First-principles data

Crystal, Space group, Case, Theory, Result, observed
WRuN₂, P4/mmm, -, PBE, ρ_calc 12.75 g/cm³; avg. NN distance r_NN 2.134 Å; lattice parameter a 3.090 Å; unit-cell parameter c 4.267 Å; mean distance between the ruthenium site and the 6 closest atoms 2.168 Å, -
L12 Ni3Fe, Pm-3m, +1.2% biaxial strain in the (001) plane, PBEsol, ρ_calc 8.995 g/cm³; avg. NN distance r_NN 2.464 Å; shortest Fe–neighbor distance in the first coordination shell 2.464 Å; maximum first-shell bond length around iron 2.495 Å; out-of-plane strain normal to (001) -1.355 %, -
tetrairon nitride (Fe₄N), Pm3̄m, -0.5% uniaxial strain along [001], PBEsol, ρ_calc 7.799 g/cm³; average Poisson strain 0.155 %, "unstrained Fe4N (E2_1 cubic, Pm-3m): density = 7.212 g/cm³"
HfSnS4, Cmmm, -, PBE, ρ_calc 5.014 g/cm³; avg. NN distance r_NN 2.526 Å; lattice parameter a 8.568 Å; b-axis length 8.720 Å; unit-cell parameter c 3.771 Å; d_min(Sn–any atom) 2.536 Å, -
ordered Zr₀.₂₅Hf₀.₇₅Si, Cmc2₁, Cmc21 order with 50% unlike pairs, r2SCAN, ρ_calc 8.986 g/cm³; avg. NN distance r_NN 2.580 Å; lattice parameter a 7.551 Å; b-axis length 10.49 Å; unit-cell parameter c 6.896 Å, -
silver niobate (AgNbO₃), R3̄, -, r2SCAN, ρ_calc 6.124 g/cm³; avg. NN distance r_NN 2.001 Å; lattice parameter a 5.359 Å; unit-cell parameter c 16.27 Å; d_min(Ag–any atom) 2.400 Å, AgNbO3 (phase not stated): density = 6.8 g/cm³ (theoretical (X-ray) density)
ordered Sn₀.₅Si₀.₅O₂, P6₃mc, -, PBEsol, ρ_calc 2.595 g/cm³; avg. NN distance r_NN 1.670 Å; lattice parameter a 5.760 Å; unit-cell parameter c 9.390 Å; mean distance between the tin site and the 4 closest atoms 1.902 Å, -
lead hafnate (PbHfO₃), I4/m, -, PBEsol, ρ_calc 8.687 g/cm³; avg. NN distance r_NN 2.013 Å; lattice parameter a 12.98 Å; unit-cell parameter c 3.934 Å; d_avg (Pb site to first-shell neighbours) 2.228 Å, -
CuPt, Pm3̄m, -, PBEsol, ρ_calc 16.21 g/cm³; avg. NN distance r_NN 2.582 Å; lattice parameter a 2.981 Å; d_min(Pt–any atom) 2.582 Å, "CuPt (hongshiite, R-3m): density = 15.63 g/cm³"
ordered Mg₀.₅Zn₀.₅Se, P3m1, -, PBE, ρ_calc 4.069 g/cm³; avg. NN distance r_NN 2.521 Å; lattice parameter a 4.144 Å; unit-cell parameter c 13.59 Å; mean distance between the selenium site and the 4 closest atoms 2.542 Å, -
InBAsSb, Pmm2, -, PBE, ρ_calc 5.756 g/cm³; avg. NN distance r_NN 2.441 Å; lattice parameter a 3.379 Å; b-axis length 3.587 Å; unit-cell parameter c 15.35 Å; mean distance between the boron site and the 4 closest atoms 2.139 Å, -
Mg₃Lu, Pm3̄m, -, PBEsol, ρ_calc 4.306 g/cm³; avg. NN distance r_NN 3.233 Å; lattice parameter a 4.572 Å; mean distance between the magnesium site and the 12 closest atoms 3.233 Å, -